Simulation summary

Crystal & Symmetry & Case & Method & Remark & Result \\
\hline
calcium wolframate(010) & No. 13 & against: InP & HSE06, as a correction to r2SCAN+U & - & HSE06 ionization potential 8.16 eV; EA (HSE06) 3.20 eV \\
Pt13Fe3(013) & No. 38 & - & r²SCAN & - & surface energy σ 1.78 J/m^2 \\
chalcopyrite zinc tin diarsenide & - & - & G0W0 from r2SCAN (with r2SCAN's spin-orbit coupling added) & - & calculated minimum direct band gap (G0W0+SOC) 0.50 eV; smallest vertical gap minus band gap by single-shot GW including spin-orbit effects 0.00 eV \\
Ni5B2(20-1) & No. 15 & spin polarisation off & PBEsol & - & surface energy σ 2.71 J/m^2 \\
CuSrTeF & No. 129 & - & r²SCAN & - & ΔEf -2.12 eV/atom \\
BaSrO2 & I41/amd & - & r²SCAN & - & compression modulus 83 GPa \\
Th2Si3 & P6/mmm & - & r²SCAN & - & compression modulus 99 GPa \\
Zr3Sn4Sb2 & C2 & (201) surface & BEEF-vdW, on RPBE's structures & - & BEEF-vdW hydrogen adsorption energy E_ads -0.25 eV \\
lithium niobite (LiNbO2) & - & carbon interstitial & the study of a defect in HSE06 (with r2SCAN's lattice and size correction) & - & defect acceptor charge transition level (CTL) relative to EV from the HSE06 hybrid functional 0.51 eV; deepest defect level from the nearest band edge (HSE06) 0.95 eV \\
Al2Pt2MgLi(20-21) & No. 164 & - & r²SCAN & - & surface energy σ 1.34 J/m^2 \\
BiPm15Se8O48 & No. 1 & - & HSE06 & 4f levels left out & calculated band gap Eg 4.52 eV \\
Mg3TaIr4 & Im-3m & - & r²SCAN & - & area-weighted mean surface energy from the Wulff construction 2.30 J/m^2; equilibrium morphology flatness 1; elongation of the equilibrium crystal shape 1; sphericity (Wulff construction) 0.95; formation energy at a particle size of 5 nm -0.303 eV/atom \\